Computed values

At the r²SCAN+rVV10 on r²SCAN geometries level, decohesion between adjacent (110) planes in BZO (BaZrO3) in Pm-3m, No. 221 (cubic perovskite, a cut that splits one atomic plane's atoms between the two sides, O outermost on both sides) (remark: not checked against measurements) shows a relaxed work of separation W_sep in the 1×1 surface cell (both surfaces combined) of 3.19 J/m^2.